{"formula": "InGaZnO₄ in the amorphous state", "case": "Zn atom (bonded to 4 O; to 5 O without the defect; 2.50 Å from the defect) at an O vacancy holding one H (charge -1; as H on metal; the missing O was bonded to 2 In, 1 Ga and 1 Zn; nearest metals In at 1.6 Å, In at 2.0 Å, Zn at 2.2 Å, Ga at 3.3 Å and Ga at 3.4 Å)", "xc": "LAK on r²SCAN geometries", "remark": "such values missed their lab check; a learned potential made the glass; metals trap two of the electrons, and in HSE06 such forms are almost never as stable as charge +1", "⁶⁷Zn NQCC (C_Q) [MHz]": 36.3}
{"formula": "In-Ga-Zn oxide (amorphous, 5:1:6 metal atomic ratio)", "case": "Zn atom (bonded to 4 O; 3.28 Å from the defect) at an O vacancy holding two H (charge 0; as two H on metals; the missing O was bonded to 1 In, 1 Ga and 1 Zn; nearest metals Zn at 1.9 Å, Ga at 1.9 Å, In at 2.3 Å, Zn at 3.4 Å and Zn at 3.5 Å)", "xc": "HSE06 on r²SCAN geometries", "remark": "such values missed their lab check; a learned potential made the glass", "⁶⁷Zn NQCC (C_Q) [MHz]": 41.1}
{"formula": "In-Ga-Zn oxide (amorphous, 1:1:4 metal atomic ratio)", "case": "Zn atom (bonded to 4 O; 2.84 Å from the defect) at interstitial H (charge -1; as a hydroxyl; nearest metals Zn at 2.2 Å, Zn at 2.7 Å, In at 2.7 Å, Zn at 2.7 Å and Zn at 2.8 Å)", "xc": "HSE06 on r²SCAN geometries", "remark": "such values missed their lab check; a learned potential made the glass; it may ionize in a larger cell; metals trap two of the electrons, and in HSE06 such forms are almost never as stable as charge +1", "⁶⁷Zn NQCC (C_Q) [MHz]": -34.7}
{"formula": "amorphous ternary oxide containing indium and zinc in a mole ratio of 1 to 3", "case": "Zn atom (bonded to 4 O; 3.51 Å from the defect) at interstitial H (charge -1; as H on metal; nearest metals Zn at 1.7 Å, Zn at 1.7 Å, Zn at 2.5 Å, Zn at 2.7 Å and Zn at 2.8 Å)", "xc": "HSE06 on r²SCAN geometries", "remark": "such values missed their lab check; a learned potential made the glass; usually not the lowest form at this charge", "⁶⁷Zn NQCC (C_Q) [MHz]": -12.8}
{"formula": "In-Ga-Zn oxide (amorphous, 1:3:6 metal atomic ratio)", "case": "Zn atom (bonded to 4 O; 3.99 Å from the defect) at an O vacancy holding one H (charge -1; as H on metal; the missing O was bonded to 1 In, 2 Ga and 1 Zn; nearest metals Ga at 1.7 Å, Ga at 1.7 Å, Zn at 1.9 Å, In at 2.6 Å and Ga at 3.2 Å)", "xc": "LAK on r²SCAN geometries", "remark": "such values missed their lab check; a learned potential made the glass; metals trap two of the electrons, and in HSE06 such forms are almost never as stable as charge +1", "⁶⁷Zn NQCC (C_Q) [MHz]": -21.2}
{"formula": "In-Ga-Zn oxide (amorphous, 10:1:1 metal atomic ratio)", "case": "Zn atom (bonded to 4 O; 3.88 Å from the defect) at an O vacancy (charge +2; the missing O was bonded to 3 In; nearest metals In at 1.9 Å, In at 2.2 Å, In at 2.6 Å, In at 3.5 Å and In at 3.7 Å)", "xc": "r²SCAN", "remark": "such values missed their lab check; a learned potential made the glass; the structure isn't a minimum in HSE06; includes a lasting rearrangement of the glass", "⁶⁷Zn NQCC (C_Q) [MHz]": 22.6, "EFG asymmetry parameter η": 0.32}
{"formula": "amorphous In-Ga-Zn oxide (In:Ga:Zn = 1:1:2)", "case": "Zn atom (bonded to 4 O; 2.59 Å from the defect) (the higher in coupling of 2 such) at interstitial H (charge -1; as a hydroxyl; nearest metals Zn at 2.6 Å, Zn at 2.6 Å, Ga at 2.6 Å, Ga at 2.6 Å and In at 2.9 Å)", "xc": "r²SCAN", "remark": "such values missed their lab check; a learned potential made the glass; metals trap two of the electrons, and in HSE06 such forms are almost never as stable as charge +1; includes a lasting rearrangement of the glass", "⁶⁷Zn NQCC (C_Q) [MHz]": 21.9, "EFG asymmetry parameter η": 0.15}
{"formula": "amorphous Ga-Zn oxide (Ga:Zn = 1:5)", "case": "Zn atom (bonded to 4 O; 3.39 Å from the defect) at interstitial H (charge -1; as a hydroxyl; nearest metals Zn at 2.5 Å, Zn at 2.5 Å, Zn at 2.6 Å, Zn at 2.6 Å and Zn at 3.1 Å)", "xc": "HSE06 on r²SCAN geometries", "remark": "such values missed their lab check; a learned potential made the glass; metals trap two of the electrons, and in HSE06 such forms are almost never as stable as charge +1; includes a lasting rearrangement of the glass", "⁶⁷Zn NQCC (C_Q) [MHz]": 20.0}
{"formula": "In-Ga-Zn oxide (amorphous, 3:1:2 metal atomic ratio)", "case": "Zn atom (bonded to 4 O; 3.24 Å from the defect) at interstitial H (charge +1; as a hydroxyl; nearest metals Zn at 2.3 Å, Zn at 2.5 Å, Zn at 2.5 Å, In at 2.6 Å and In at 2.7 Å)", "xc": "HSE06 on r²SCAN geometries", "remark": "such values missed their lab check; a learned potential made the glass", "⁶⁷Zn NQCC (C_Q) [MHz]": -15.6}
{"formula": "amorphous ternary oxide containing indium and zinc in a mole ratio of 1 to 5", "case": "Zn atom (bonded to 5 O; 3.84 Å from the defect) at an O vacancy holding two H (charge +2; as one H on metal and a hydroxyl; the missing O was bonded to 1 In and 3 Zn; nearest metals Zn at 1.9 Å, Zn at 2.2 Å, In at 2.3 Å, Zn at 2.8 Å and Zn at 3.1 Å)", "xc": "LAK on r²SCAN geometries", "remark": "such values missed their lab check; a learned potential made the glass", "⁶⁷Zn NQCC (C_Q) [MHz]": 24.0}
{"formula": "amorphous ternary oxide containing indium and zinc in a mole ratio of 1 to 1", "case": "Zn atom (bonded to 4 O; to 5 O without the defect; 2.66 Å from the defect) at an O vacancy holding two H (charge +2; as one H on metal and a hydroxyl; the missing O was bonded to 4 In; nearest metals In at 1.9 Å, In at 2.2 Å, In at 2.3 Å, In at 2.3 Å and Zn at 3.5 Å)", "xc": "LAK on r²SCAN geometries", "remark": "such values missed their lab check; a learned potential made the glass", "⁶⁷Zn NQCC (C_Q) [MHz]": -26.8}
{"formula": "In-Ga-Zn oxide (amorphous, 4:2:3 metal atomic ratio)", "case": "Zn atom (bonded to 4 O at 1.93 to 2.05 Å), defect-free, quenched sample 1", "xc": "r²SCAN with semicore states", "remark": "such values missed their lab check; a learned potential made the glass", "⁶⁷Zn NQCC (C_Q) [MHz]": -17.6}
{"formula": "In-Ga-Zn oxide (amorphous, 1:3:2 metal atomic ratio)", "case": "Zn atom (bonded to 4 O; 3.38 Å from the defect) at interstitial H (charge -1; as a hydroxyl; nearest metals Ga at 2.4 Å, In at 2.7 Å, In at 2.8 Å, Ga at 3.1 Å and Zn at 3.4 Å)", "xc": "HSE06 on r²SCAN geometries", "remark": "such values missed their lab check; a learned potential made the glass; metals trap two of the electrons, and in HSE06 such forms are almost never as stable as charge +1", "⁶⁷Zn NQCC (C_Q) [MHz]": 40.7}